Calculations on a Zr atom (bonded to 5 O at 2.01 to 2.19 Å; 2.1 Å from the defect's centre; 3.0 Å into the orthorhombic Hf0.5Zr0.5O2 from the electrode's outer plane that the polarization points away from) at an O vacancy (4.0 Å into the orthorhombic Hf0.5Zr0.5O2 from the electrode's outer plane that the polarization points away from) in a stack of TiN(111)/o-Hf0.5Zr0.5O2/TiN(111) heterostructure with extra O at an areal density of 5.6 nm⁻² with r2SCAN ΔSCF (remark: atoms' shifts narrowly missed their lab check; one small model of the interface; the oxide has a head-to-head domain wall; a final state screened by an electron from the metal, up to 1 eV under the poorly screened one; the oxide's binding energies are probably too high) yield a ΔEB(Zr 3d) relative to ZrF4 vapor (solid referred to the Fermi level, vapor to the vacuum level) of -9.62 eV.
Calculations on a Zr atom (bonded to 6 O at 2.03 to 2.31 Å and 1 F at 2.14 Å; bonded to the added F; 3.3 Å into the monoclinic ZrO2(010) from the electrode's outer plane) at F on O's site (2.0 Å into the monoclinic ZrO2(010) from the electrode's outer plane) in a stack of m-ZrO2(010) with TiN(001) top and bottom electrodes and 5.5 additional O atoms per nm² with PBEsol ΔSCF on r2SCAN geometries (remark: atoms' shifts narrowly missed their lab check; one small model of the interface; a final state screened by an electron from the metal, up to 1 eV under the poorly screened one; the oxide's binding energies are probably too high) yield a ΔEB(Zr 3d) relative to ZrF4 vapor (solid referred to the Fermi level, vapor to the vacuum level) of -8.81 eV.